DFT results

## Sr2ZrPd3Sb4 (P-4m2)
r2SCAN results
remark: without LO-TO splitting
maximum zone-center phonon frequency (no LO-TO splitting): 212 cm^-1

## Sn₃S₃Se₂Te (P3m1, no. 156)
HSE06+D3(BJ) results
DOS within ~0.2 eV of EF: 0.096 states/eV per atom